First-principles data

crystal  case  theory  remark  result
amorphous InGaZnO4 with 6.9 OH per nm²  band of the O-H stretch of OH bonded to two Zn (one mode per cell) at the reacting site before the step O-H* + TiCl4 → O-TiCl3* + HCl, 1.2 nm² cell  PBEsol  not checked against measurements; one small patch, and a learned potential made the glass; rough, from few k-points  IR intensity per cell summed over both in-plane directions 98 km/mol
Q³ α-cristobalite SiO2(101) surface (4.9 SiOH nm⁻²)  band of the Si-O stretch of OH bonded to Si (mixed with the motion of the slab's own bonds; 2 modes per cell) at the reacting site before the step O-HfBr3* + H → O-HfBr2* + HBr (earlier: HfBr4 binds at O-H and loses Br as HBr), 1.6 nm² cell  PBEsol  not checked against measurements  infrared band strength per cell for out-of-plane polarisation 31 km/mol
β-Si3N4(0001) with NH2 and NH coverages of 6.0 and 6.0 nm⁻²  band of the symmetric Si-N stretch of NH bonded to two Si (mixed with the skeletal bend at Si bonded to C, N and two O; antisymmetric Si-O stretch of O bonded to C and Si; the higher in wavenumber of 2 such; one mode per cell) at the reacting site after the step N-H* + Si(nPr)(OMe)3 → N-Si(nPr)(OMe)2* + MeOH, 1.5 nm² cell  r²SCAN+rVV10  not checked against measurements; the product may have lower forms  infrared band strength per cell for out-of-plane polarisation 1.2 km/mol
fully OH-passivated Si(111) (one group on each first-layer atom)  band of the O-H stretch of OH bonded to Si (5 modes per cell) at the reacting site before the step O-H* + MoO2Cl2 → O-MoO2Cl* + HCl, 1.2 nm² cell  PBEsol  not checked against measurements; an idealized termination  infrared band strength per cell for out-of-plane polarisation 73 km/mol